Computed values

With CCSD(T)//ωB97X-D3(BJ), we obtain for electron-impact cracking of VOCl2 gas to VCl2⁺ + O + 2e⁻ (remark: not checked against measurements; some of this molecule's thresholds have a large triples correction) a thermodynamic threshold energy at 0 K of 15.16 eV.
Calculations on the electron-induced ion-pair dissociation of gaseous RuCl(CO)4 into CO⁺ and RuCl(CO)3⁻ with B2GP-PLYP-D3(BJ)//ωB97X-D3(BJ) (remark: not checked against measurements) yield a thermodynamic threshold energy at 0 K of 11.97 eV.
Calculations on the gas-phase dissociative ionization e⁻ + SiF4(NMe3) → SiF4 + NMe3⁺ + 2 e⁻ with B2GP-PLYP-D3(BJ)//ωB97X-D3(BJ) (remark: not checked against measurements) yield a thermodynamic threshold energy at 0 K of 8.19 eV.
Calculations on the gas-phase electron-impact dissociative ionization RuCl2(NH2) + e⁻ → NH2⁺ + RuCl2 + 2e⁻ with PBE0-D3(BJ)//ωB97X-D3(BJ) (remark: not checked against measurements) yield a thermodynamic threshold energy at 0 K of 13.27 eV.